Calculated properties

Task: estimate the DFT (LDA) result for SnGeSi (P3m1) (remark: without LO-TO splitting).
Answer: highest zone-center phonon frequency 461 cm⁻¹

Q: What does DFT-r2SCAN give for Ga$_{3}$Al$_{2}$Bi$_{3}$Sb$_{2}$ (C2) (+2.4% isotropic strain within the (001) plane) (remark: without LO-TO splitting)?
A: The highest zone-center phonon frequency is 286 cm⁻¹.